Computed values

Co2Ni3Cu2 [I4mm] by DFT (r2SCAN) → energy of formation 0.02 eV/atom
ordered Hf0.75Ti0.25P, (11-20) slab, about 7 Å thick, with Sb for the outermost P by HSEsol → calculated band gap 0.00 eV
Ga5Al2As7 [Imm2] by BEEF-vdW → calculated widest gap near the Fermi level 0.874 eV, calculated gap between filled and empty levels 0.874 eV
M-YTaO4, Ta-site Cd (Cd_Ta), 1 in 4 by DFT (PBEsol) → net spin moment of the cell 2.999 μB, largest spin moment on one atom 0.538 μB
Mg3Gd2Ni2 [Cmmm] by PET-OMat-S (machine-learned potential) → lowest optical phonon at the zone centre (negative if imaginary) 59.33 cm⁻¹
NbMo2S5Se [Cm], 2D slab, 1 layer by r2SCAN+D3(BJ) → mean distance to the nearest neighbour 2.422 Å, height between the outermost atoms 3.266 Å, lattice constant a 3.265 Å, lattice constant b 16.95 Å
CaSiN2 [Pna21], N-site S (S_N) (site 2 of 2), 1 in 16 by DFT (r2SCAN) → substitution energy 2.85 eV
(001)-oriented Hf6Fe5Ni surface [Immm], 19.8 Å film by DFT (r2SCAN) → calculated band gap 0.00 eV
TaTi2C3 [P-3m1], C-site B (B_C) (next to 3 Ta and 3 Ti), 1 in 12 by DFT (r2SCAN) → lattice constant a 3.107 Å, lattice constant c 7.586 Å, mean distance from the doped site to its 6 nearest neighbours 2.222 Å, change in volume per atom 0.787 %
CsVCl6 [F-43m], vanadium-site Sn (Sn_V), 1 in 4 by optPBE-vdW (remark: doubtful) → net spin moment of the cell 0.499 μB, largest spin moment on one atom 0.041 μB
SrHfIr2Al [I-4m2] by DFT (PBEsol) (remark: without LO-TO splitting) → top optical phonon 296 cm-1
PdNb2S6 [C2/m] by r2SCAN+D3(BJ) → lattice constant a 11.81 Å, lattice constant b 3.274 Å, lattice constant c 9.942 Å
ordered MnCo2Si0.25Ge0.75 [Pm-3m] by DFT (PBEsol) → density of states within about 0.4 eV of the Fermi level 0.400 states/eV per atom, spin polarisation near the Fermi level 58.19 %, largest spin moment on one atom 3.105 μB, magnetocrystalline anisotropy (positive for an easy axis) 0.000 meV/atom, magnetocrystalline anisotropy per volume (positive for an easy axis) 0.000 MJ/m³, orbital moment of the most magnetic element 0.015 μB
(100)-oriented La3NiCu3 surface [C2/m], 10.0 Å film by PET-OMat-S (machine-learned potential) → surface energy 0.90 J/m2
TiTaCo4Pt2 [Pmm2] by DFT (PBEsol) → density of states within about 0.4 eV of the Fermi level 0.796 states/eV per atom, spin polarisation near the Fermi level -40.29 %, largest spin moment on one atom 1.071 μB
CaY2ZrP4 [P2/m] by HISS → density of states within about 0.4 eV of the Fermi level 0.073 states/eV per atom
Ti4Si2CN [P-3m1], neutral N-site vacancy (V_N), 32-atom cell by DFT (r2SCAN) → mean outward shift of the defect site's first shell of neighbours 0.048 Å, largest shift of a host atom 0.048 Å
Fe3Ni [R-3m], neutral Fe vacancy, 32-atom cell by DFT (r2SCAN) → density of states within about 0.4 eV of the Fermi level 0.651 states/eV per atom, spin polarisation near the Fermi level -58.86 %, net spin moment of the cell 70.49 μB, largest spin moment on one atom 3.012 μB
Ta2Nb7 [C2/m], (010) surface, 4.6 Å film by DFT (PBEsol) → surface energy 2.40 J/m2
AuBiO2 [C2/m], neutral Bi-on-Au antisite (site 2 of 2), 32-atom cell, from the pure elements by vdW-DF-cx (remark: doubtful: it includes the strain energy of another functional's geometry) → defect formation energy 0.07 eV
layered LiRhO2 by N12-SX → calculated band gap 3.58 eV
Hf5Si3 [P63/mcm], Ga substituting for Si, 1 in 12 by SCAN (remark: doubtful: it includes the strain energy of another functional's geometry) → substitution energy 0.51 eV
Sc5Sb4Se [Immm] by PET-OMat-S (machine-learned potential) → energy of formation -1.06 eV/atom
(100)-oriented TlNiO3 surface [Pnma], 5.3 Å film by DFT (PBEsol) → calculated band gap 0.00 eV
BiSbSeTe2 [P2/m] by r2SCAN0 → calculated band gap 1.08 eV
(10-10)-oriented Rb2AuCl surface [R-3m], 8.1 Å film by DFT (PBEsol) → calculated smallest direct gap 1.054 eV
(100)-oriented AuGa surface [Pnma], 6.1 Å film by DFT (r2SCAN) → density of states within about 0.2 eV of the Fermi level 0.338 states/eV per atom
Sr2CaTaO6 [C2/m] by TPSS → density of states within about 0.4 eV of the Fermi level 0.956 states/eV per atom
Sr2CuSi2O7 [P-421m], Li substituting for Cu, 1 in 4 by AM05 → net spin moment of the cell 2 μB, largest spin moment on one atom 0.669 μB
ordered Zn0.8Hg0.2Se0.2Te0.8 [P1] by DFT (r2SCAN) → energy of formation -0.53 eV/atom
InGaS2 [P63mc] by r2SCAN+D4 → energy of formation -0.74 eV/atom
1T-NbS2 [P-3m1], Ru substituting for Nb, 1 in 9 by DFT (r2SCAN) (remark: doubtful: it includes the strain energy of another functional's geometry) → substitution energy 1.71 eV